Simulation summary

| compound | space group | system | functional | remark | (2+/+) CTL above the VBM [eV] | (2+/+) CTL below the CBM [eV] |
|---|---|---|---|---|---|---|
| monoclinic hafnium dioxide | P2_1/c, no. 14 | vanadium replacing Hf, net spin 1 μB at charge +2 and 0 μB at charge +1 | HISS | the same atoms are lower as another defect; the host itself traps this carrier about as well; this method missed its lab check | 0.79 | 5.79 |